MgCd2ZnTe4 (Pm) / DFT-r2SCAN / shortest Zn nearest-neighbour distance: 2.674 Å / longest Zn–neighbour distance in the first coordination sphere: 2.714 Å